Calculated properties

Calculations on NaAgCrO₄ (I4̄) with HSE06 yield an electron effective mass m* of 1.40 mₑ.
Calculations on SrRu2Se6 (P-31m) with vdW-DF-cx yield a formation energy of -0.50 eV/atom.